{"formula": "Ca-Mg-Pd compound Ca3Mg4Pd4", "sg": "Immm", "xc": "DFT-r2SCAN", "electrons per atom (filled shells, Pd 4d)": 9.7, "band centre from the Fermi level (filled shells, Pd 4d) [eV]": -3.02}
{"formula": "strontium lutetium rhodium oxide Sr2LuRhO6", "sg": "P2_1/c", "xc": "DFT-r2SCAN", "electrons per atom (filled shells, O 2p)": 5.0, "band centre from the Fermi level (filled shells, O 2p) [eV]": -2.90}
{"formula": "Ti-Nb-Ga compound Ti6NbGa5", "sg": "Immm", "xc": "DFT-r2SCAN", "electrons per atom (filled shells, Ti 3d)": 2.9, "band centre from the Fermi level (filled shells, Ti 3d) [eV]": -1.67, "electrons per atom (filled shells, Nb 4d)": 4.5, "band centre from the Fermi level (filled shells, Nb 4d) [eV]": -1.68, "electrons per atom (filled shells, Ga 4s)": 1.2, "band centre from the Fermi level (filled shells, Ga 4s) [eV]": -7.07}
{"formula": "Ba4GaN", "sg": "C2/m", "xc": "r2SCAN+rVV10", "electrons per atom (filled shells, N 2p)": 4.7, "band centre from the Fermi level (filled shells, N 2p) [eV]": -2.04}
{"formula": "Zn5TeSe4", "sg": "I-4m2", "xc": "DFT-r2SCAN", "electrons per atom (filled shells, Zn 3d)": 10, "band centre from the valence band top (filled shells, Zn 3d) [eV]": -6.70, "electrons per atom (filled shells, Te 5s)": 1.9, "band centre from the valence band top (filled shells, Te 5s) [eV]": -10.97, "electrons per atom (filled shells, Te 5p)": 5.1, "band centre from the valence band top (filled shells, Te 5p) [eV]": -2.19}
{"formula": "In-Sn compound In2Sn5", "sg": "Immm", "xc": "DFT-r2SCAN", "electrons per atom (filled shells, Sn 5p)": 2.3, "band centre from the Fermi level (filled shells, Sn 5p) [eV]": -3.19}
{"formula": "Sr-Mg-Pd compound Sr2MgPd2", "sg": "Fdd2", "xc": "DFT-r2SCAN", "electrons per atom (filled shells, Pd 4d)": 9.7, "band centre from the Fermi level (filled shells, Pd 4d) [eV]": -2.86}
{"formula": "silver rhodium fluoride Ag4RhF7", "sg": "F-43m", "xc": "DFT-r2SCAN", "electrons per atom (filled shells, Ag 4d)": 9.9, "band centre from the valence band top (filled shells, Ag 4d) [eV]": -2.07, "electrons per atom (filled shells, Rh 4d)": 7.0, "band centre from the valence band top (filled shells, Rh 4d) [eV]": -1.71, "electrons per atom (filled shells, F 2p)": 5.7, "band centre from the valence band top (filled shells, F 2p) [eV]": -4.45}
{"formula": "Sr-Au-Sn compound SrAuSn", "sg": "C2/m", "xc": "DFT-r2SCAN", "electrons per atom (filled shells, Au 5d)": 9.7, "band centre from the Fermi level (filled shells, Au 5d) [eV]": -4.56, "electrons per atom (filled shells, Sn 5s)": 1.7, "band centre from the Fermi level (filled shells, Sn 5s) [eV]": -7.24, "electrons per atom (filled shells, Sn 5p)": 3.3, "band centre from the Fermi level (filled shells, Sn 5p) [eV]": -2.44}
{"formula": "Ba4BiP2", "sg": "I-42d", "xc": "r2SCAN+rVV10", "electrons per atom (filled shells, P 3p)": 4.8, "band centre from the Fermi level (filled shells, P 3p) [eV]": -0.79}
{"formula": "La-Ni-In-Ga compound La2Ni4InGa", "sg": "P-3m1", "xc": "DFT-r2SCAN", "electrons per atom (filled shells, Ga 4p)": 2.4, "band centre from the Fermi level (filled shells, Ga 4p) [eV]": -2.77}
{"formula": "MgPt2Si", "sg": "Cmcm", "xc": "DFT-r2SCAN", "electrons per atom (filled shells, Pt 5d)": 9.1, "band centre from the Fermi level (filled shells, Pt 5d) [eV]": -3.99, "electrons per atom (filled shells, Si 3p)": 3.0, "band centre from the Fermi level (filled shells, Si 3p) [eV]": -5.08}
{"formula": "HoSO5H", "sg": "P2_1/c", "xc": "DFT-r2SCAN", "electrons per atom (filled shells, O 2p)": 4.9, "band centre from the valence band top (filled shells, O 2p) [eV]": -2.75}
{"formula": "scandium zirconium copper telluride Sc3Zr3CuTe2", "sg": "P-62m", "xc": "DFT-r2SCAN", "electrons per atom (filled shells, Sc 3d)": 1.9, "band centre from the Fermi level (filled shells, Sc 3d) [eV]": -1.36, "electrons per atom (filled shells, Zr 4d)": 3.4, "band centre from the Fermi level (filled shells, Zr 4d) [eV]": -1.73, "electrons per atom (filled shells, Cu 3d)": 9.6, "band centre from the Fermi level (filled shells, Cu 3d) [eV]": -3.56}
{"formula": "Hf-Cu-Pb compound Hf5CuPb3", "sg": "P6_3/mcm", "xc": "DFT-r2SCAN", "electrons per atom (filled shells, Hf 5d)": 3.1, "band centre from the Fermi level (filled shells, Hf 5d) [eV]": -1.85, "electrons per atom (filled shells, Cu 3d)": 9.6, "band centre from the Fermi level (filled shells, Cu 3d) [eV]": -3.56, "electrons per atom (filled shells, Pb 6s)": 1.4, "band centre from the Fermi level (filled shells, Pb 6s) [eV]": -9.49}
{"formula": "Zr-Pt-In compound ZrPt9In2", "sg": "P4/mmm", "xc": "DFT-r2SCAN", "electrons per atom (filled shells, In 5p)": 2.1, "band centre from the Fermi level (filled shells, In 5p) [eV]": -4.72}
{"formula": "BaFeO3", "sg": "P63/mmc", "xc": "r2SCAN+U", "electrons per atom (filled shells, Ba 5p)": 5.9, "band centre from the Fermi level (filled shells, Ba 5p) [eV]": -10.81, "electrons per atom (filled shells, Fe 3d)": 5.7, "band centre from the Fermi level (filled shells, Fe 3d) [eV]": -5.95, "electrons per atom (filled shells, O 2p)": 5.1, "band centre from the Fermi level (filled shells, O 2p) [eV]": -2.61}
{"formula": "La-Y-Co compound LaYCo2", "sg": "Amm2", "xc": "DFT-r2SCAN", "electrons per atom (filled shells, Co 3d)": 7.8, "band centre from the Fermi level (filled shells, Co 3d) [eV]": -2.18}
{"formula": "SnY4Te2Se", "sg": "P2/m", "xc": "r2SCAN+rVV10", "electrons per atom (filled shells, Y 4d)": 2.1, "band centre from the Fermi level (filled shells, Y 4d) [eV]": -3.20, "electrons per atom (filled shells, Sn 5s)": 1.3, "band centre from the Fermi level (filled shells, Sn 5s) [eV]": -7.78, "electrons per atom (filled shells, Sn 5p)": 3.2, "band centre from the Fermi level (filled shells, Sn 5p) [eV]": -2.06}
{"formula": "Mg-Pd-Bi compound Mg4Pd5Bi", "sg": "P4/mmm", "xc": "DFT-r2SCAN", "electrons per atom (filled shells, Pd 4d)": 9.6, "band centre from the Fermi level (filled shells, Pd 4d) [eV]": -3.05, "electrons per atom (filled shells, Bi 6s)": 1.9, "band centre from the Fermi level (filled shells, Bi 6s) [eV]": -10.77, "electrons per atom (filled shells, Bi 6p)": 3.2, "band centre from the Fermi level (filled shells, Bi 6p) [eV]": -3.67}
{"formula": "MnP2", "sg": "Pnnm", "xc": "DFT-r2SCAN", "electrons per atom (filled shells, Mn 3d)": 5.9, "band centre from the Fermi level (filled shells, Mn 3d) [eV]": -2.28, "electrons per atom (filled shells, P 3p)": 3.5, "band centre from the Fermi level (filled shells, P 3p) [eV]": -4.06}
{"formula": "hafnium niobium aluminum carbide HfNb2AlC2", "sg": "P6_3/mmc", "xc": "DFT-r2SCAN", "electrons per atom (filled shells, Hf 5d)": 2.9, "electrons per atom (filled shells, Nb 4d)": 4.1, "band centre from the Fermi level (filled shells, Nb 4d) [eV]": -3.01, "electrons per atom (filled shells, Al 3p)": 2.1, "band centre from the Fermi level (filled shells, Al 3p) [eV]": -2.79, "electrons per atom (filled shells, C 2p)": 3.2}
{"formula": "Sr2NiRhO6", "sg": "Fm-3m", "xc": "r2SCAN+U", "electrons per atom (filled shells, Ni 3d)": 8.1, "band centre from the valence band top (filled shells, Ni 3d) [eV]": -3.06, "electrons per atom (filled shells, Rh 4d)": 6.4, "band centre from the valence band top (filled shells, Rh 4d) [eV]": -5.06, "electrons per atom (filled shells, O 2p)": 5.1, "band centre from the valence band top (filled shells, O 2p) [eV]": -2.47}
{"formula": "BaSrPb2O6", "sg": "Pmc21", "xc": "DFT-r2SCAN", "electrons per atom (filled shells, O 2p)": 5.1, "band centre from the valence band top (filled shells, O 2p) [eV]": -1.34}